First-principles data

According to r2SCAN + SOC, LiBaGe2 in Pnma (remark: The undoped crystal's own electrons and holes change the coefficient by 10 μV/K or more up to 10²¹ per cm³ at 300 K, up to 10²¹ at 600 K and up to 10²¹ at 900 K, and the second set's often at heavier doping and lower temperature too. Those values hang on the overlap, and on giving electrons and holes the same relaxation time. r2SCAN can close a real gap. HSE06 gives these bands no gap) has an intrinsic Seebeck coefficient along the b axis at 300 K of -2 μV/K.
According to r²SCAN, the 193Ir Mössbauer spectrum of NiRuIr in Ama2 has a ΔEQ(Ir) of -0.77 mm/s, a main component Vzz of the EFG tensor at Ir of -4.88 ×10²¹ V/m² and a ηQ(Ir) of 0.35.
According to r2SCAN with HSE06 band edges, antimony incorporated on the tin sublattice in Ca2SnO4 in Imma (in the growth that favours it most) (remark: further charges may be stable) has a formation energy for EF in the middle of the band gap of -0.80 eV.
According to r²SCAN, Li3Mg2IrO6 in C2/m has a magnitude of e²qQ/h at the Ir site of 456 MHz and a frequency of the uppermost Ir NQR line of 228 MHz.
At the r2SCAN with HSE06 band edges level, sulfur incorporated on the nitrogen sublattice in CdGaON in Pca21 (in equilibrium with the phases into which the crystal would decompose) (remark: further charges may be stable) shows a formation energy for EF in the middle of the band gap of 0.42 eV.
According to HSE06 + SOC, Cu2HgGeSe2S2 in Fmm2 has an undoped Seebeck coefficient at 600 K in the density-of-states scattering model of -673 μV/K and an undoped Seebeck coefficient at 900 K in the density-of-states scattering model of -436 μV/K.
According to r2SCAN+rVV10 shifted to the HSE06 gap, TiSnCl6 in C2/m has a real part of the complex refractive index at 589 nm of 2.70.
According to r2SCAN with HSE06 band edges, Hf3O3N2 in Cmcm has a Fermi-level limit for hole doping measured upward from the top of the valence band of 2.28 eV and an EC − EF at the n-type dopability limit of 1.96 eV.
According to r²SCAN, the Mössbauer hyperfine parameters of 193Ir in CaIr4Sn6 in I-42m has a ΔEQ(Ir) of 1.09 mm/s, a main component Vzz of the EFG tensor at Ir of 6.37 ×10²¹ V/m² and a ηQ(Ir) of 0.83.
At the r2SCAN + SOC level, HfCo5Al4 in P4/mmm shows a MAE density of 0.094 MJ/m³ and a magnetic anisotropy ΔE of 0.015 meV per magnetic atom.
According to HSE06 + SOC, holes in half-Heusler TiIrSb in F-43m has a maximum power factor divided by relaxation time at 300 K with a Seebeck coefficient magnitude of at least 100 μV/K of 11 ×10¹⁰ W/(m K² s).
According to GW (G0W0@r2SCAN), BaVF6 in P-1 has a CBM splitting between the two spin channels of 0.70 eV.
According to r2SCAN + SOC, RhPd6Cu in P4/mmm has a MAE density of 1.00 MJ/m³, a magnetic anisotropy ΔE of 0.72 meV per magnetic atom, an anisotropy field Ba of 6.9 T, a magnetic hardness parameter √(K/(μ₀M_s²)) of 3.10 and a BH_max limit of 26 kJ/m³.
According to r2SCAN + SOC, holes in WNiP2 in P63/mmc (remark: The undoped crystal's own electrons and holes change the coefficient by 10 μV/K or more up to 10²¹ per cm³ at 300 K, up to 10²¹ at 600 K and up to 10²¹ at 900 K, and the second set's often at heavier doping and lower temperature too. Those values, of which some even have their sign reversed, hang on the overlap, and on giving electrons and holes the same relaxation time. r2SCAN can close a real gap. HSE06 gives these bands no gap) has an absolute Seebeck coefficient S(T = 300 K) at doping level N = 1e+21 cm⁻³ of -3 μV/K.
At the r²SCAN level, Sc3PdAu2 in P4/mmm shows a main component Vzz of the EFG tensor at Au of -1.43 ×10²¹ V/m² and a ηQ(Au) of 0.00.
At the r2SCAN + SOC level, CB electrons in GeNb2O6 in C2/c shows a highest power factor normalised by the relaxation time at 900 K of 28 ×10¹⁰ W/(m K² s).